1. Li2Si4O9 (Ccc2), element: Si: r2SCAN-L mean ²⁹Si shielding derivative d⟨σ⟩/(dV/V) 0.64 ppm per %, max. shielding span Ω(²⁹Si) 92 ppm